HgI (I4/mmm, No. 139)
functional: HSE06+D3
electron effective mass: 0.21 m_e

SrCu2O4 (I4_1/a, No. 88), +3.6% shear, axes [110] and [001]
functional: PBEsol
remark: doubtful: two programs disagree under PBEsol
electron effective mass: 7.27 m_e

SrCdSSe (R3m, No. 160)
functional: SCAN+rVV10
electron effective mass: 0.19 m_e

COS (R3m, No. 160), under biaxial strain of +2% in the (10-10) plane
functional: LDA
electron effective mass: 1.32 m_e

C10H3Br2Cl2IN2 (P1, No. 1), 2 GPa
functional: r²SCAN+D3(BJ)
remark: doubtful
electron effective mass: 2.92 m_e

NiSiS (Pca21)
functional: MS-B86bl
electron effective mass: 1.10 m_e

ordered Zn0.5Cd0.5P4 (P-1, No. 2)
functional: r2SCAN
remark: doubtful: the gap is so narrow that the bands may be inverted
electron effective mass: 0.38 m_e

InTeO3H (P-1)
functional: r2SCAN
electron effective mass: 0.49 m_e

AuTaBr6 (R-3, No. 148), 4 GPa
functional: PBEsol
electron effective mass: 0.98 m_e

BeSb2 (P2_1/c, No. 14), 5 GPa
functional: r2SCAN
remark: doubtful
electron effective mass: 0.22 m_e

C6H6N4O2 (P-1, No. 2), 6 GPa
functional: r²SCAN+D3(BJ)-ATM
remark: doubtful: the cell isn't fully relaxed
electron effective mass: 1.98 m_e

MgVSe2 (C2/m, No. 12)
functional: r2SCAN
electron effective mass: 0.99 m_e

cubic SrSnO3 (Pm-3m), -1.5% biaxial strain in the (111) plane
functional: LDA (VWN)
electron effective mass: 0.21 m_e

C14H14N4O4 (P-1, No. 2), 4 GPa
functional: TASK
remark: doubtful
electron effective mass: 2.14 m_e

MgY2SiSe6 (R-3, No. 148)
functional: vdW-DF-cx
electron effective mass: 0.25 m_e

C20H10N4O2 (P-1)
functional: r²SCAN+D3(BJ)
electron effective mass: 2.03 m_e